DFT results

1. HfCo4Cd8 in #139: PBE max. atomic spin moment ms 1.430 Bohr magnetons
2. zinc telluride (ZnTe), +1.2% (001) biaxial strain: PBE0 calculated minimum direct band gap 2.413 eV [measured: unstrained ZnTe (cubic, F-43m): band gap 2.26 eV (300 K)]